Computed values

Q: What does r2SCAN give for Sr substituting for Ba in Ba2Pt3ZnSi4 (C222) (1 in 6)?
A: The density of states within about 0.4 eV of the Fermi level is 0.426 states/eV per atom.